First-principles data

r2SCAN meta-GGA predicts that an O atom (bonded to 1 In, 1 Ga and 2 Zn; 3.88 Å from the defect) at an O vacancy holding one H (charge +1; as H on metal; the missing O was bonded to 2 Ga and 1 Zn; nearest metals Ga at 1.9 Å, Zn at 1.9 Å, Ga at 2.4 Å, Ga at 2.4 Å and Ga at 3.4 Å) in amorphous In-Ga-Zn oxide (In:Ga:Zn = 2:1:1) (remark: not checked against measurements; a learned potential made the glass; without the cell's charged background, about 0.2 eV higher per unit of positive charge; with the core hole its sign may differ) has an initial-state O 1s binding-energy shift (relative to its element's mean in the defect-free film) of 0.08 eV and an initial-state O 1s binding-energy shift (relative to the same atom without the defect) of 0.03 eV.